First-principles data

Calculations on the (110) surface of Ni5Ge (space group Cmme) (6.0 Å film) with HSEsol (remark: doubtful: it includes the strain energy of another functional's geometry) yield a surface energy of 1.65 J/m².
With HSE, we obtain for the As2 Ga3 In2 N3 (010) surface (space group Cm, no. 8) (7.2 Å thick layer) (remark: doubtful: it includes the strain energy of another functional's geometry) a surface energy of 0.57 J/m².
With DFT-LDA, we obtain for the (101) surface of Sc3Ir2Zn (space group P4/mmm) (6.1 Å film) (remark: doubtful: it includes the strain energy of another functional's geometry) a surface energy of 2.20 J/m².
Calculations on the Ga1 In2 Mg6 (10-10) surface (space group P-62m, no. 189) (13.9 Å thick layer) with r²SCAN yield a surface energy of 0.68 J/m².
With BEEF-vdW, we obtain for the Ba1 Mg2 Sn2 (100) surface (space group P4/nmm, no. 129) (7.3 Å thick layer) (remark: doubtful: it includes the strain energy of another functional's geometry) a surface energy of 0.69 J/m².
Calculations on the (100) surface of RuRh3 (space group I4/mmm) (5.7 Å film) with r²SCAN yield a surface energy of 2.80 J/m².
Calculations on the Ti1 V1 (001) surface (space group P4/nmm, no. 129) (12.9 Å thick layer) with MACE-MPA-0 (machine-learned potential) yield a surface energy of 1.47 J/m².
Calculations on the (110) surface of WSnS3Se (space group Imm2) (5.1 Å film) with HSE (remark: doubtful: it includes the strain energy of another functional's geometry) yield a surface energy of 0.21 J/m².
With r²SCAN, we obtain for the (110) surface of Hf5MoRu4 (space group P4/mmm) (4.5 Å film) a surface energy of 2.29 J/m².
Calculations on the Co1 Ni5 (001) surface (space group P2/m, no. 10) (6.0 Å thick layer) with vdW-DF-cx (remark: doubtful: it includes the strain energy of another functional's geometry) yield a surface energy of 2.64 J/m².
Calculations on the Al3 Cu1 Pt4 (100) surface (space group Fmmm, no. 69) (4.0 Å thick layer) with HSE (remark: doubtful: it includes the strain energy of another functional's geometry) yield a surface energy of 1.77 J/m².
Calculations on the Co1 Ni4 Pd1 (11-20) surface (space group P3m1, no. 156) (7.6 Å thick layer) with GGA-PBEsol yield a surface energy of 2.33 J/m².